compound  symmetry  system  functional  surface energy per unit area [J m⁻²]
Ba$_2$PdF$_6$(100) slab  Cmce, orthorhombic  half a plane of Pd termination above 2 F  r2SCAN  0.3
CaLaZn$_3$(010) slab  Cmcm, orthorhombic  Ca termination above Zn  r2SCAN  0.5
B2 MgRh(110) slab  -  MgRh termination above MgRh  r2SCAN  1.7
Cs$_4$B$_9$S$_9$(001) slab  P-1, triclinic  Cs termination above S  r2SCAN  0.2
InMo$_6$S$_8$ Chevrel phase(01-12) slab  -  S termination above half a plane of S and Mo  r2SCAN  0.5
Ba$_4$Ir$_3$O$_{10}$(010) slab  P2$_1$/c, monoclinic  O termination above IrO$_2$  r2SCAN  0.9
Gd$_5$Ru$_2$(110) slab  C2/c, monoclinic  Gd termination above Ru  r2SCAN  1.1
TaRhP(001) slab  Pnma, orthorhombic  Rh termination above P  r2SCAN  2.1
Er$_3$CuSiS$_7$(11-20) slab  P6$_3$, hexagonal  Er termination above ErS  r2SCAN  0.9
Tb$_3$InS$_6$(010) slab  Pnnm, orthorhombic  half a plane of In termination above S  r2SCAN  0.9
BaSb$_2$F$_8$(100) slab  C2/m, monoclinic  F termination above Sb  r²SCAN+rVV10  0.4
Fe4Ir  I4/m  (100) surface, ending in Fe over Fe and Ir  r2SCAN  2.5
CeMnSi$_2$(150) slab  Cmcm, orthorhombic  Mn termination above 2 Si  r2SCAN  1.1
Mg2Sn2As3P  C2  (100) surface, ending in half a plane of As over MgSn  r²SCAN+rVV10  0.9
Rb$_3$BiSe$_3$(100) slab  P2$_1$3, cubic  Se termination above Rb  r²SCAN+rVV10  0.3
K$_2$FeP$_2$O$_7$(101) slab  P-42$_1$m, tetragonal  half a plane of O termination above K, half a plane of O and PO  r²SCAN+U  0.5
rhombohedral lanthanum cobalt manganese oxide(10-11) slab  -  half a plane of Co termination above O  r²SCAN+U  1.5
9R-barium ruthenium trioxide(10-14) slab  R-3m, rhombohedral  half a plane of O termination above Ru  r2SCAN  1.0
YCo$_2$In(100) slab  Pmma, orthorhombic  half a plane of Co termination above YCoIn  r2SCAN  1.5
rocksalt praseodymium(II) oxide(100) slab  -  PrO termination above PrO  r2SCAN  0.9
YAlC  Cmcm  (010) surface, ending in Al over YC  r²SCAN+rVV10  1.8
NaFe(SO$_4$)F·2H$_2$O(001) slab  P2$_1$/m, monoclinic  O termination above O and 2 H  r²SCAN+U  0.2
SrNiGe  Pnma  (101) surface, ending in Sr over Ge  r2SCAN  0.8
C$_8$H$_4$ClN$_2$OTl(012) slab  P2$_1$/c, monoclinic  H termination above TlH$_2$ and C  r²SCAN+rVV10  0.2
TiMoCu(100) slab  P4/nmm, tetragonal  TiMoCu termination above TiMoCu  r2SCAN  2.8
TbCo2B2  I4/mmm  (101) surface, ending in B over Co  r2SCAN  2.7
YbGa$_2$Al$_2$(001) slab  I4/mmm, tetragonal  half a plane of Al termination above Ga  r2SCAN  1.3
ZrTeSeS(10-1) slab  P2$_1$/m, monoclinic  Se termination above Zr  r²SCAN+rVV10  0.3
SrCrF$_6$(010) slab  C2/m, monoclinic  2 F termination above SrCrF$_2$  r²SCAN+U  0.2
Sr$_3$Ir$_2$C(131) slab  C2/c, monoclinic  Sr (out of Sr$_3$Ir$_2$C) termination above Sr$_2$Ir$_2$C (out of Sr$_3$Ir$_2$C) and Sr$_3$Ir$_2$C  r2SCAN  0.8
CaIr$_3$Si$_7$(10-11) slab  R-3c, rhombohedral  half a plane of IrSi termination above Si  r2SCAN  1.7
zinc orthoarsenate (Zn$_3$(AsO$_4$)$_2$)  P2$_1$/c, monoclinic  (011) surface, O (out of AsO) termination above Zn, O, As (out of AsO) and O  r2SCAN  0.5